First-principles data

With HSE06, we obtain for a (110)-oriented film of Ta<sub>2</sub>W (roughly 9 Å in thickness, a {611} face of the cubic parent, outermost tungsten substituted with manganese) an electron work function of 3.86 eV. Calculations on a Ca<sub>Au</sub><sup>0</sup> center in CaAuAl (No. 62) (supercell size: 24 atoms) with BEEF-vdW yield a density of states N(E) averaged over approximately E<sub>F</sub> ± 0.4 eV of 0.499 states/eV per atom. Calculations on a (11-20) slab of Zr<sub>2</sub>AlC (No. 166) (8.2 Å thick film) with r²SCAN+SOC (remark: doubtful: it includes the strain energy of another functional's geometry) yield a surface energy of 2.22 J m-2. With r²SCAN, we obtain for Mn substituting for Au (next to 9 Au and 3 Sn) in Au5Sn (R32) (1 in 20) a mean distance between the dopant and its 12 nearest neighbours of 2.922 Å and a relative change in volume per atom of -0.256 %. With r²SCAN+D3(BJ)+SOC, we obtain for a (11-20) slab of TiAuAl (No. 194) (8.8 Å thick film) a density of states N(E) averaged over approximately E<sub>F</sub> ± 0.2 eV of 1.000 states/eV per atom. Calculations on the (010) surface of TaNbMoP3 (Amm2) (4.9 Å film) with r²SCAN (remark: doubtful: the cells may differ in a second way, such as a distortion that only some of them made, so their differences needn't come from the stated change) yield an electron work function of 4.43 eV. Calculations on a (110) slab of Nb<sub>2</sub>CrMn (No. 225) (10.8 Å thick film) with PBEsol+SOC yield a magnetization M of 0.37 Bohr magnetons per atom. Calculations on a Vac<sub>K</sub><sup>0</sup> center (site 2 of 2) in K<sub>2</sub>NaSbO<sub>4</sub> (No. 82) (supercell size: 32 atoms) with r²SCAN yield a net magnetic moment of the simulation cell (spin only) of 1 Bohr magnetons and a max. atomic spin moment m<sub>s</sub> of 0.079 Bohr magnetons. With PBEsol, we obtain for a (100) slab of HfTiNi<sub>2</sub>Si<sub>2</sub> (No. 31) (7.4 Å thick film) a surface energy of 2.75 J m-2. Calculations on a W<sub>Cr</sub><sup>0</sup> center (next to 8 Cr) in WCr<sub>3</sub> (No. 225) (supercell size: 32 atoms) with r²SCAN (remark: doubtful) yield a spin polarization near E<sub>F</sub> of -19.15 % and a max. atomic spin moment m<sub>s</sub> of 2.241 Bohr magnetons. With PET-OMat-S (machine-learned potential), we obtain for Cu<sub>2</sub>SiSe<sub>4</sub> (No. 121) a V/N of 22.7 A^3/atom. Calculations on AuCu2GeTe4 (I-42m) with r²SCAN yield a lattice constant a of 6.061 Å and a lattice constant c of 11.95 Å. With LDA, we obtain for In<sub>4</sub>S<sub>3</sub>Se<sub>3</sub> (No. 8) a computed maximum gap around the Fermi energy of 0.509 eV and a computed energy gap between occupied and unoccupied states of 0.509 eV. With r²SCAN, we obtain for a neutral Mg vacancy in Mg2Zn5Te7 (Imm2) (28-atom cell) a max. atomic spin moment m<sub>s</sub> of 0.028 Bohr magnetons. Calculations on a S<sub>Au</sub><sup>0</sup> center (site 1 of 2) in Tl<sub>2</sub>Au<sub>4</sub>S<sub>3</sub> (No. 59) (supercell size: 36 atoms) with HSE06 yield an average outward displacement of the defect's nearest neighbors of 0.156 Å and a maximum host-atom displacement of 0.535 Å. Calculations on Y<sub>4</sub>As<sub>3</sub>Sb (No. 65) with vdW-DF-C09 yield a density of states N(E) averaged over approximately E<sub>F</sub> ± 0.4 eV of 0.135 states/eV per atom.